With r2SCAN, we obtain for a neutral Ni-on-Au antisite in Ni3AuC [Pm-3m] (35-atom cell) (remark: doubtful) a N(E) within ~0.4 eV of E_F of 0.801 states/eV per atom and a total spin moment per cell of 5.558 Bohr magnetons.

With r2SCAN, we obtain for YPt2Zn [P4/mmm] a N(E) within ~0.4 eV of E_F of 0.226 states/eV per atom.

Calculations on In_Ge in tetragonal Ga4Cu3Sr2Ge [#115] (substituted fraction x = 1/4) with BEEF-vdW yield a N(E) within ~0.4 eV of E_F of 0.402 states/eV per atom.

With r²SCAN+SOC, we obtain for Sn_Bi in trigonal Bi2VHf6 [#157] (substituted fraction x = 1/6) a N(E) within ~0.4 eV of E_F of 0.728 states/eV per atom.